We ran PBEsol on HSE06 geometries on substitutional W on the Al site in wurtzite aluminium nitride (space group P63mc) (charge +2, spin 1/2, about Cs symmetry, nucleus: Al with 4 N at 1.86 to 1.95 Å, 3.21 Å from the atom with the most spin, mean of 2 alike) and found that its aluminum-27 nuclear quadrupole coupling eQV_zz/h is 7.08 MHz and its net spin within the atom's Voronoi cell is 0.008 electrons.

We ran r2SCAN ΔSCF on substitutional Be on the Ga site next to an interstitial Li atom in wurtzite gallium mononitride (charge 0, atom: Be with 4 N at 1.70 to 1.97 Å and 1 Li at 2.10 Å, part of the defect) (remark: such values missed their lab check, which had only other elements; functionals differ on Be's initial-state shifts) and found that its initial-state Be 1s binding-energy shift with respect to the Be_Ga defect with charge -1 is 0.70 eV and its final-state component of the Be 1s CLS (vs. Be_Ga with q = -1) is -0.01 eV.

We ran r2SCAN meta-GGA on substitutional Sn next to a monovacancy in diamond (carbon) (charge-state-specific ground-state geometry) and found that its trace of the relaxation volume tensor for q = -2, EF at the VBM is 11.6 Å³, its relaxation volume of the defect with charge -2, electron chemical potential at the CBM is 9.9 Å³, its sensitivity of the defect formation energy to biaxial tensile strain in the (001) plane, charge state -2, electron chemical potential at the VBM is -581 meV/%, its strain derivative of the defect formation energy for uniaxial stress along [110] (tensile strain positive), charge state -2, EF at the VBM, minimum over defect orientations is -444 meV/% and its max. dE_f/dε over orientations (uniaxial stress ∥ [110], tensile ε > 0, q = -2, EF = E_VBM) is -130 meV/%.

When substitutional Mg on the Ti site next to substitutional Mg on the Ti site in rutile titanium(IV) oxide (space group P42/mnm) (charge -1, spin 1/2, about C1 symmetry, nucleus: O with 1 O at 1.32 Å, 1 Mg at 2.07 Å and 1 Ti at 2.16 Å, with the most spin) is calculated with r2SCAN on HSE06 geometries (remark: this charge is never the stable one; in a test radical the isotropic part was over 25% off the all-electron value), the isotropic hyperfine parameter a for ¹⁷O is -63.0 MHz and the anisotropic ¹⁷O hyperfine coupling constant b (A∥ = a + 2b) is -79.0 MHz.

When the product complex of the gas-phase ligand exchange InCl3 + BBr3 → InBrCl2 + BBr2Cl (singlet) is calculated with r2SCAN-D4//ωB97X-D3(BJ) (remark: not checked against measurements), the ΔH(298 K) relative to separated reactants is -60.6 kJ mol⁻¹.

We ran HSE06 hybrid DFT on substitutional Mn on the Si site in sinoite (disilicon dinitride oxide) (charge -2, spin 5/2, about C1 symmetry, nucleus: Mn with 1 O at 1.92 Å and 3 N at 1.99 to 2.02 Å, part of the defect and with the most spin) and found that its net spin within the atom's Voronoi cell is 4.538 electrons, its s-projected spin magnetization within the atom's PAW sphere is 0.025 electrons, its Np↑ − Np↓ in the atom's PAW sphere is 0.068 electrons and its d-orbital spin population in the atom's PAW sphere is 4.323 electrons.

We ran rev-vdW-DF2 on Ti(CH3CH(CH2)O)(CH3CH(CH3)O) adsorbed on Si/Ti-terminated Ti5Si3(0001) (remark: the program warned about an electronic state) and found that its Ti–O bond distance in the adsorbate is 1.99 Å and its C–O bond distance in the adsorbate is 1.45 Å.

When gaseous Ti(NEt2)4 (name: tetrakis(diethylamido)titanium) is calculated with G0W0@ωB97X-D3(BJ)//ωB97X-D3(BJ) (remark: not checked against measurements), the ionization energy of occupied level 7, counted from the highest, degenerate levels grouped is 12.1 eV, the ionization energy of occupied level 8, counted from the highest, degenerate levels grouped is 12.4 eV, the ionization energy of occupied level 9, counted from the highest, degenerate levels grouped is 12.8 eV, the ionization energy of occupied level 10, counted from the highest, degenerate levels grouped is 13.1 eV, the ionization energy of occupied level 11, counted from the highest, degenerate levels grouped is 13.3 eV and the ionization energy of occupied level 12, counted from the highest, degenerate levels grouped is 13.8 eV.

We ran HSE06 hybrid DFT on Au on Hf's site in HfZrO4 (space group Pc) (polar orthorhombic phase, Hf and Zr in alternate (001) planes, charge 0, spin 1/2, about C1 symmetry, nucleus: O with 1 Au at 2.05 Å, 1 Hf at 2.19 Å and 2 Zr at 2.20 to 2.32 Å, 2.56 Å from the atom with the most spin) and found that its isotropic hyperfine parameter a for ¹⁷O is -11.5 MHz, its anisotropic ¹⁷O hyperfine coupling constant b (A∥ = a + 2b) is -6.22 MHz, its electric quadrupole interaction constant eQV_zz/h of O-17 is -6.26 MHz, its EFG asymmetry (Vxx − Vyy)/Vzz is 0.17, its net spin within the atom's Voronoi cell is 0.032 electrons and its s-projected spin magnetization within the atom's PAW sphere is 0.002 electrons.

We ran r2SCAN meta-GGA on Sn on In's site next to a vacancy of P in zinc-blende InP (space group F-43m) (charge 0) (remark: such values missed their lab check, which had only other elements; one k-point can split like atoms by about 0.3 eV) and found that its initial-state contribution to the In 3d XPS binding-energy shift from the pristine crystal, averaged over 2 atoms 2.8 Å from the defect centre is 0.26 eV, its ΔEB(P 2p) w.r.t. perfect bulk (initial-state approx., 1 atom, 3.2 Å from defect center) is 0.04 eV, its initial-state contribution to the P 2p XPS binding-energy shift from the pristine crystal, averaged over 2 atoms 3.3 Å from the defect centre is -0.01 eV, its ΔEB(In 3d) w.r.t. perfect bulk (initial-state approx., 1 atom, 3.3 Å from defect center) is 0.73 eV, its initial-state contribution to the P 2p XPS binding-energy shift from the pristine crystal, averaged over 2 atoms 4.0 Å from the defect centre is 0.11 eV and its initial-state ΔEB(P 2p) w.r.t. perfect crystal (avg. of 2 atoms at r = 4.3 Å from defect center, lower-valued of 2 site types at this r) is -0.08 eV.

We ran r2SCAN+rVV10 on the reaction Ge-Se + H2O → Ge-OH + H-Se of one molecule with one Ge-Se bond in amorphous GeSe2 (at one 2.36 Å bond picked as typical, with the attacked Ge bonded to 4 Se, and the leaving Se to 2 Ge at an angle of 95° to the bond) (remark: this method missed its lab check on reaction energies; a learned potential made the glass; other bonds change too) and found that its energy change on reaction, starting from the free gas and the gas-free glass (negative when favoured) is 0.33 eV.

We ran optB86b-vdW on r2SCAN geometries on substitutional In on the C site in molybdenum monocarbide (space group P-6m2) (remark: not checked against measurements) and found that its dissolution energy of In with bulk In and diamond as reference states is 9.13 eV.

When an O atom (neighbours In at 2.10 Å (which has 5 O), In at 2.18 Å (5 O), In at 2.33 Å (6 O)) in amorphous In-Zn mixed oxide with a molar In-to-Zn ratio of 5:1 (quench 1, defect-free, rearranged to lower energy, 1 eV broadening, energies calibrated to expt. ZnO peak) is calculated with r2SCAN with half a core hole (remark: such values missed their lab check; a learned potential made the glass), the photon energy at which the O K-edge absorption cross section first reaches 0.25 Mb is 530.67 eV, the normalized first moment of the O K-edge XAS spectrum over 528–548 eV is 537.87 eV, the O K-edge XANES peak energy (peak 1 of 3) is 532.7 eV, the E_peak (O K-edge XAS, 2nd of 3 peaks) is 537.3 eV and the E_peak (O K-edge absorption, peak 3 of 3) is 545.8 eV.

We ran ωB97X-D3(BJ) on the gas-phase protolysis GeCl4 + CH3C(O)OH → GeCl3OC(CH3)(O) + HCl and found that its Ge-O distance (new bond, first product) is 1.79 Å, its Ge-O Mayer BO (bond formed, product 1) is 1.04, its Hirshfeld stockholder charge on the first product's germanium atom is 0.48 e, its H-Cl bond length in the second product (bond formed by the reaction) is 1.28 Å and its H-Cl Mayer BO (bond formed, product 2) is 0.99.

When intact adsorbed AlMeCl2 on Ru(0001), with a full layer of H in fcc hollows (coverage 0.99 per nm²) is calculated with r2SCAN on r2SCAN+rVV10 geometries, the surface work function in the presence of the adsorbate is 5.80 eV.

We ran optB88-vdW//rev-vdW-DF2 on the reaction 48/5 Ti5Si3(s) + Ti(N(CH3)2)2Cl2(g) → 36/5 Ti5Si4(s) + TiCl2(s) + 6 TiH2(s) + 4 TiC(s) + 2 TiN(s) (remark: this method missed its lab check, putting depositions too far uphill) and found that its electronic energy of reaction is -15.42 eV, its Gibbs reaction energy at 200 °C, all gases at 1 bar each is -14.11 eV, its Gibbs reaction energy at 300 °C, all gases at 1 bar each is -13.64 eV and its Gibbs reaction energy at 400 °C, all gases at 1 bar each is -13.16 eV.

We ran B3LYP-D4/C-PCM with no outer waters on the dication [Co(C2H7O7P2)(H2O)4]²⁺ in water (octahedral, singlet, ligand bound by 2 phosphoryl O, protonated at alcohol O and phosphoryl O ×3; ligand, in any protonation state: 1-hydroxyethane-1,1-diphosphonate) and found that its max. harmonic vib. freq. is 3769 cm-1.

We ran r2SCAN on r2SCAN+rVV10 geometries on the reaction Si-O + HBr → Si-Br + H-O of one molecule with one Si-O bond in fluorosilicate glass (SiOF) with 7 atomic percent fluorine (model composition Si36F8O68) (for one representative 1.62 Å Si–O bond, attacked Si coordinated by 4 O, leaving O by 2 Si, Si–O–Si angle 142°) (remark: not checked against measurements; the glass is a bond-switching model) and found that its insertion energy of the intact molecule from the gas phase to a site beside the bond in the empty glass is -0.15 eV.

When the band of the antisymmetric B-H stretch of BH2 bonded to B and N (2 modes per cell) at the reacting site after the step N-H* + B2H6 → N-B2H5* + H2 on β-Si3N4(0001) with 6.0 NH2 and 6.0 NH per nm² (1.5 nm² cell) is calculated with r2SCAN+rVV10 (remark: such values missed their lab check in r2SCAN+rVV10; the product may have lower forms), the ω_harm (lowest mode of the band) is 2579 cm-1 and the ω_harm (highest mode of the band) is 2591 cm-1.

When a Zn atom (bonded to 3 O; to 4 O without the defect; 1.58 Å from the defect) at an O vacancy (charge 0; the missing O was bonded to 1 In and 3 Zn; nearest metals Zn at 1.5 Å, Zn at 1.6 Å, Zn at 1.6 Å, In at 2.4 Å and Zn at 3.6 Å) in amorphous indium gallium zinc oxide with an atomic ratio of In:Ga:Zn = 1:1:4 is calculated with r2SCAN meta-GGA (remark: not checked against measurements; a learned potential made the glass; with the core hole its sign may differ), the Zn 1s binding energy shift without final-state effects, relative to the Zn average in the defect-free film is 1.15 eV and the initial-state ΔBE(Zn 1s) vs. the same atom without the defect is 0.60 eV.

When one S atom captured by the Ni monovacancy in trinickel silicide (space group Pm-3m) is calculated with r2SCAN+rVV10 on rescaled r2SCAN geometries (remark: not checked against measurements; the small cell strains the interstitial, raising its energy), the log10 of the vacancy-to-host-atom ratio at which half of the sulfur is trapped at 100 °C is -51.7, the log10 of the vacancy-to-host-atom ratio at which half of the sulfur is trapped at 400 °C is -29.1 and the log10 of the vacancy-to-host-atom ratio at which half of the sulfur is trapped at 800 °C is -18.6.

We ran RPBE//r2SCAN+rVV10 on the etch step (*Ge)GeI3 + I2(g) → *GeI + GeI4(g) (I2 breaking the last Ge-Ge back bond; once the site has reacted with 2 HI) on Ge(111), with one H on each top Ge atom (1.25 nm² cell) (remark: not checked against measurements) and found that its adsorption energy E_ads prior to reaction, with negative values for exothermic adsorption is -0.01 eV and its energy of reaction between the separated reactants and the separated products is -1.51 eV.

When an extra K atom in amorphous TeO2 (charge +1, Fermi level at mid-gap, mean over cells' lowest sites) is calculated with r2SCAN+rVV10 on r2SCAN geometries (remark: not checked against measurements; a learned potential made the glass), the solution energy with respect to elemental bulk K is -2.57 eV and the solution energy relative to an isolated K atom is -3.49 eV.

When substitutional Sr on the Hf site in hafnium(IV) silicate (space group I41/amd) is calculated with r2SCAN with HSE06 band edges + a polaron self-interaction correction (remark: a charge may not be stable), the E_ZPL (electron capture, initial charge -1) is 5.88 eV, the reorganization energy for electron capture by the q = -1 defect is 1.18 eV, the average vibrational quantum for electron capture by a centre of charge -1 is 77 meV, the lower bound on the HR factor for electron capture at charge -1 is 15.2, the classical CC-diagram barrier to nonradiative electron trapping by a defect of charge -1 is 4.68 eV and the spectral width of the emission at T = 300 K (e⁻ capture, initial q = -1) is 0.75 eV.